Calculated properties

r²SCAN run on InScYN₃ (P3m1), -3% biaxial strain in the (0001) plane finished: out-of-plane strain normal to (0001) = 1.593 %